Simulation summary

* SrBiFeO4 (P21/m): r2SCAN+U θCW -27 K
* Sr2Pd3In5 (Cmc21): r²SCAN mean net atomic charge of Sr from Bader analysis 1.34 e, mean net atomic charge of Pd from Bader analysis -1.03 e, mean net atomic charge of In from Bader analysis 0.08 e
* Sr2AlSn3 (No. 8): r²SCAN unscreened Drude ħω_p 3.23 eV, minimum principal-axis bare plasma energy ħω_p,min 2.78 eV, lowest plasmon frequency 12.19 eV, absorptance averaged over the solar spectrum in the opaque limit 43 %, daylight transmission at 10 nm thickness 22 %, width of the hyperbolic region 0.00 eV
* Ni2P5O15 (No. 13): r2SCAN+U site-resolved magnetic moment (Ni) 1.86 μB
* Y2Rh3Sb (No. 194): HSE computed Eg^SOC 0.00 eV
* La2Rh5Cu2Sb (No. 127): r²SCAN plasma frequency ωp 3.02 eV, RMS Fermi velocity 2.93 ×10⁵ m/s, ρ0 × λ 17.9 ×10⁻¹⁶ Ω m², minimum plasma frequency 2.63 eV, maximum plasma frequency 3.67 eV, resistivity × MFP along the best axis 12.9 ×10⁻¹⁶ Ω m²
* PbGa2Br4 (Cmmm): r2SCAN shifted to the HSE06 gap + spin-orbit coupling long-wavelength refractive index 2.37, ion-clamped dielectric constant 5.60, n at 589 nm 2.63, static electronic birefringence 0.053, Δn at 589 nm 0.057, direct absorption edge (α = 1 μm⁻¹) 2.05 eV
* FrRb2SiF7 (No. 127): r²SCAN effective mass of conduction electrons within the a–b plane 0.46 m_0, c-axis electron effective mass 0.45 m_0